At the DFT-PBEsol level, a Cl atom occupying an O lattice site (Cl(O)) in AlOSr3 (space group Pm-3m, cubic) (1 in every 8 substituted) shows a density of states within about 0.4 eV of the Fermi level of 0.657 states/eV per atom.
According to N12, the Hf2InRh2 (1 0 0) surface (space group P4/mbm, tetragonal) (film 7.5 angstroms in thickness) has a computed band gap of 0.00 eV.
According to PET-MAD-S 1.6 (machine-learned potential), a neutral I vacancy (V(I)) in AsIPb2 (space group R3m, rhombohedral) (pure-element reservoirs, 28-atom supercell) has a formation energy of 2.23 eV.
According to rVV10, the (11-20) surface of YGaN2 (space group P3m1) (5.3 Å film) (remark: doubtful: it includes the strain energy of another functional's geometry) has a surface energy of 1.19 J/m².
At the DFT (LDA) level, the Sn2Ta (0 1 0) surface (space group Fddd, orthorhombic) (film 4.9 angstroms in thickness) shows a work function of 4.21 eV.
At the DFT-PBEsol level, the FeLa2O6Pd (11-20) surface (space group R-3, rhombohedral) (film 11.3 angstroms in thickness) (remark: not the ground state) shows a net magnetic moment of 0.40 μB per atom.
At the hybrid DFT (HSE06) level, Cd4S3Te3Zn2 (space group P3m1, trigonal) shows a computed widest gap near the Fermi level of 0.993 eV and a computed gap between filled and empty levels of 0.993 eV.
At the BLYP level, Sc4RhCu2Ga (space group R-3m) shows a density of states within about 0.2 eV of the Fermi level of 0.651 states/eV per atom.
According to OFR2, a Ti atom occupying a Cr lattice site (Ti(Cr)) in beta-Cr2N (1 in every 18 substituted) (remark: doubtful: it includes the strain energy of another functional's geometry) has a substitution energy of -1.70 eV.
According to vdW-DF3-opt1, a W atom occupying a Mo lattice site (W(Mo)) (site 2 of 6) in C3Mo6N5Nb2 (space group P3m1, trigonal) (x_W = 5.56%) has a density of states within about 0.4 eV of the Fermi level of 0.344 states/eV per atom.
According to GFN1-xTB (tight binding), a Sb atom occupying a Mo lattice site (Sb(Mo)) (next to 3 S and 3 Se) in Mo3NbS4Se4 (space group P-6m2, hexagonal) (x_Sb = 8.33%) (remark: doubtful: it relaxed to a cell whose proportions differ from the given one's by over 8%) has a density of states within about 0.4 eV of the Fermi level of 0.443 states/eV per atom.
According to PBEsol+DMFT, AlMn3V2 (space group P4/mmm, tetragonal) has a largest lasting moment of a d shell in the paramagnet of 1.077 μB, a largest instantaneous moment of a d shell of 2.287 μB and a mass enhancement of the quasiparticles of 2.057.
At the DFT (LDA) level, a (110) film of PtPdCu2 (about 8 Å thick, with Mg for the outermost Cu) shows a work function of 4.06 eV.
At the OFR2 level, Cu2InPd3 (space group Cmmm, orthorhombic) (remark: doubtful: it includes the strain energy of another functional's geometry) shows a formation energy of -0.31 eV per atom.
At the PBEsol+DMFT level, a Bi atom occupying a Ti lattice site (Bi(Ti)) in MnTe4Ti (space group P-3m1, trigonal) (1 in every 4 substituted) shows a largest lasting moment of a d shell in the paramagnet of 3.262 μB and a largest instantaneous moment of a d shell of 3.465 μB.
According to rev-vdW-DF2, Hf3S5Te (space group R3, rhombohedral) has a volume of 23.9 Å³ per atom.
According to r2SCAN+SOC, Au3Sn3Zn (space group R-3, rhombohedral) has a formation energy of -0.05 eV per atom.
At the PBEsol+SOC level, Al substituting for In in InFeB2O6 (space group R-3) (1 in 4) (remark: not the ground state) shows a net spin moment of the cell of 19.97 μB, a largest spin moment on one atom of 4.050 μB and a largest orbital moment on one atom, in size of 0.020 μB.
At the DFT-PBEsol level, a Ge atom occupying a B lattice site (Ge(B)) in Al2AsBP2 (space group I-4m2, tetragonal) (1 in every 5 substituted) shows a lattice constant a of 3.716 Å, a lattice constant c of 16.14 Å, a mean distance from the doped site to its 4 nearest neighbours of 2.495 Å and a change in volume per atom of 3.347 %.
According to r2SCAN+rVV10, the AlAsIn2Sb2 (1 0 0) surface (space group I-4m2, tetragonal) (film 8.8 angstroms in thickness) has a surface energy of 0.64 J/m².
At the hybrid DFT (HSE06) level, the CoGaHfNi (1 1 0) surface (space group F-43m, cubic) (film 4.2 angstroms in thickness) (remark: doubtful) shows a density of states within about 0.2 eV of the Fermi level of 0.556 states/eV per atom.
At the AM05 level, a neutral Ti vacancy (V(Ti)) (site 1 of 2) in O8SiTi3 (space group P2/m, monoclinic) (48 atoms/cell) (remark: doubtful: the moment doesn't fit the electron count, so bands are partly filled on this k-mesh) shows a net spin moment of the cell of 2.962 μB and a largest spin moment on one atom of 0.592 μB.
At the DFT (r2SCAN) level, the InTa3 (1 1 0) surface (space group P4/mmm, tetragonal) (film 4.8 angstroms in thickness) shows a surface energy of 1.96 J/m².
At the DFT (r2SCAN) level, an Ir atom occupying a Rh lattice site (Ir(Rh)) in Fe4Ni3Rh (space group Pmma, orthorhombic) (1 in every 4 substituted) shows a lattice constant a of 8.382 Å, a lattice constant b of 5.190 Å, a lattice constant c of 4.351 Å and a change in volume per atom of 0.100 %.
According to hybrid DFT (HSE06), AgCu2 (space group P-3m1, trigonal) has a density of states within about 0.2 eV of the Fermi level of 0.226 states/eV per atom and a mean Fermi velocity of 14.58 10⁵ m/s.
According to DFT-PBEsol, Al4As2CdSb2Se (space group Pm, monoclinic) has a volume of 26.3 Å³ per atom.
At the PBEsol+DMFT level, the NNiSiY (1 0 0) surface (space group P4/nmm, tetragonal) (film 5.4 angstroms in thickness) shows a computed band gap of 0.00 eV.
According to DFT-PBEsol, a (110) film of CaNbRh2 (thickness: approx. 9 Å, indexing: ordered cell) has a computed band gap of 0.00 eV.
According to WC, the Pd6Sb2Sn (10-10) surface (space group P-62m, hexagonal) (film 19.3 angstroms in thickness) has a density of states within about 0.2 eV of the Fermi level of 0.369 states/eV per atom.
According to HSEsol, Hf2In3Ti4 (space group C2/m, monoclinic) has a computed band gap of 0.00 eV.
According to DFT-PBEsol, a neutral Mn-on-Li antisite (Mn(Li)) (site 1 of 2) in Li2MnSe4Zr (space group P2/m, monoclinic) (pure-element reservoirs, 32-atom supercell) (remark: not the ground state) has a formation energy of 2.20 eV.
According to hybrid DFT (HSE06), CoFe2Pd3 (space group P4/mmm, tetragonal) has a net magnetic moment of 1.62 μB per atom.